AlScN2 (P3m1), neutral Sc vacancy (site 4 of 4), 48-atom cell, from the pure elements / PET-OMat-S+D3(BJ) (machine-learned potential) / energy of formation 10.01 eV